Calculated properties

We ran BEEF-vdW on MgHgZnCdTe₄ (Cm) and found that its electron effective mass m* is 0.05 mₑ.
We ran TASK on distrontium diphosphate (Sr₂P₂O₇) (C2/m) and found that its electron effective mass m* is 0.53 mₑ.